Calculated properties

NdRuSi2 (P21/m)
functional: r2SCAN
shear modulus: 67 GPa
elastic modulus: 172 GPa

InPaO3 (Pm-3m)
functional: r2SCAN
shear modulus: 56 GPa
elastic modulus: 149 GPa

Cs3BaSrBiO6 (C2)
functional: r2SCAN
shear modulus: 27 GPa
elastic modulus: 69 GPa

Sc5C2O3 (C2/m)
functional: r2SCAN
shear modulus: 140 GPa
elastic modulus: 334 GPa

LaAlI6 (P-1)
functional: r2SCAN
shear modulus: 2 GPa
elastic modulus: 6 GPa

BiBO3 (P212121)
functional: r2SCAN
shear modulus: 29 GPa
elastic modulus: 75 GPa

Mn2Co8Ir10B (R3m)
functional: r2SCAN
shear modulus: 136 GPa
elastic modulus: 345 GPa

CoTe3 (Im-3)
functional: r2SCAN
shear modulus: 29 GPa
elastic modulus: 74 GPa

β-B2O3 (Cmc21)
functional: r2SCAN
shear modulus: 171 GPa
elastic modulus: 386 GPa
lab value: B2O3 (amorphous): shear modulus = 6.8 GPa (glass, listed for glass transition range), Young's modulus = 17 GPa

SrTeI6 (R-3)
functional: r2SCAN
shear modulus: 7 GPa
elastic modulus: 19 GPa

TiAs2O7 (C2/c)
functional: r2SCAN
shear modulus: 56 GPa
elastic modulus: 139 GPa

Bi4Sc3InO16 (P2)
functional: r2SCAN
shear modulus: 66 GPa
elastic modulus: 173 GPa